At the PBEsol level, BaMgZnGa$_2$ (space group I$\bar{4}$m2) (remark: without LO-TO splitting) shows a top optical phonon of 235 cm-1. According to HSE06, Ba$_2$Hg$_3$Ga (space group Pmm2) (at the lattice parameters of Ba$_2$Ag$_3$Ga) (remark: without LO-TO splitting) has a top optical phonon of 158 cm-1.